First-principles data

Q: What does r2SCAN+U+rVV10 give for Cl6KSnV (space group P312, trigonal)?
A: The ΔE_f is -1.52 eV atom⁻¹.

Q: What does r2SCAN give for Cu2Ni9Zn (space group P4/mmm, tetragonal)?
A: The ΔE_f is 0.00 eV atom⁻¹.

Task: estimate the r2SCAN+rVV10 result for CuPd3O8 (space group C2/m).
Answer: ΔE_f -0.41 eV atom⁻¹

Task: estimate the r2SCAN result for Al8Ir4Ti3 (space group Fm-3m, cubic).
Answer: ΔE_f -0.90 eV atom⁻¹